[rev-vdW-DF2] solid Ti2(C4H10Se2)Cl8 (C4H10Se2 has SMILES CC[Se][Se]CC), molecular solid, space group P3121, 3 formula units in the primitive cell (remark: this method missed its lab check on differences between like compounds): zero-point energy change on sublimation = -1.8 kJ/mol
[rev-vdW-DF2] the sublimation Zr2(C8H13O3)2(OiPr)6(s) → Zr2(C8H13O3)2(OiPr)6(g) (C8H13O3 has SMILES CC([O-])=CC(=O)OC(C)(C)C), molecular crystal, space group P-1, 2 formula units per primitive cell (remark: this method missed its lab check on differences between like compounds): zero-point energy change on sublimation = -4.6 kJ/mol
[rev-vdW-DF2] solid W(C6H6)2, molecular crystal, space group Pa-3, 4 formula units per primitive cell, hypothetical packing copied from the Cr analogue (remark: this method missed its lab check on differences between like compounds; the crystal wasn't fully relaxed): zero-point energy change on sublimation = -2.0 kJ/mol
[rev-vdW-DF2] solid Sn(C7H15N2O)2 (C7H15N2O has SMILES CN(C)C([O-])=NC(C)(C)C), molecular crystal, SG P-1, 2 f.u./primitive cell (remark: this method missed its lab check on differences between like compounds): zero-point energy change on sublimation = -4.3 kJ/mol
[rev-vdW-DF2] solid As4O6 (SMILES O1[As]2O[As]3O[As]1O[As](O2)O3), molecular crystal, space group Fd-3m, 2 formula units per primitive cell (remark: this method missed its lab check on differences between like compounds): zero-point energy change on sublimation = -2.2 kJ/mol
[rev-vdW-DF2] the sublimation 2 ZnCl2(s) → Zn2Cl4(g), framework structure, space group Pna21, 4 formula units per primitive cell (remark: this method missed its lab check on differences between like compounds): zero-point energy change on sublimation = -3.5 kJ/mol
[rev-vdW-DF2] solid Ru(C6H5O)(C5H5) (C6H5O has SMILES [O-]C=C1C=CC=C1), molecular crystal, space group P212121, 4 formula units per primitive cell, hypothetical packing copied from the Fe analogue (remark: this method missed its lab check on differences between like compounds): zero-point energy change on sublimation = -4.4 kJ/mol
[rev-vdW-DF2] solid Ti(C5H5)(NMe2)2Cl, molecular crystal, SG P21/c, 4 f.u./primitive cell (remark: this method missed its lab check on differences between like compounds): zero-point energy change on sublimation = -3.2 kJ/mol
[rev-vdW-DF2] solid Ni(C7H14NS2)2 (C7H14NS2 has SMILES CCCN(CCC)C(=S)[S-]), molecular crystal, space group P-1, 2 formula units per primitive cell, an ordered model of a disordered crystal (remark: this method missed its lab check on differences between like compounds): zero-point energy change on sublimation = -4.8 kJ/mol
[rev-vdW-DF2] crystalline BF3, molecular crystal, SG P-1, 8 f.u./primitive cell (remark: this method missed its lab check on differences between like compounds): zero-point energy change on sublimation = -2.1 kJ/mol
[rev-vdW-DF2] sublimation Zn2(C5Me5)2(s) → Zn2(C5Me5)2(g), molecular crystal, SG P-1, 2 f.u./primitive cell (remark: this method missed its lab check on differences between like compounds): zero-point energy change on sublimation = -3.6 kJ/mol
[rev-vdW-DF2] solid Ru(C5H4Me)(CO)2Cl, molecular crystal, space group P21/c, 4 formula units per primitive cell (remark: this method missed its lab check on differences between like compounds): zero-point energy change on sublimation = -2.9 kJ/mol